First-principles data

r2SCAN on r2SCAN+rVV10 geometries gives a surface W atom (bonded to 10 W, and to O and Ru of the adsorbate; 0.1 Å above the adsorbate-free surface's top heavy atom; one of 2 alike) beside reacted RuO4 (split into Ru (on W) and 4 × O (on W)) on bare W(110) surface (adsorption density 0.88 nm⁻²) (remark: other products may be lower) a Bader atomic charge q(W) in the electronic ground state of 0.41 e, a Bader charge of W with the core hole (hole charge included) of -0.16 e and a range (max − min) of W 4f7/2 shifts over like atoms in the initial-state approximation of 0.12 eV. r²SCAN predicts that W substituting for Ta in amorphous Ta40W35Si25 (unweighted average over sites) (remark: a learned potential made the glass) has a net Bader charge of W of 0.00 e, a Bader volume of W of 16.9 Å³, a W magnetic moment of 0.0 μB and a nearest-neighbor distance of W of 2.49 Å.